First-principles data

Formula; Space group; Case; Functional; Emission width at 300 K (electron capture at charge -1) [eV]
monoclinic HfO2; P21/c; Ba on Hf's site; HSE06 hybrid DFT; 0.81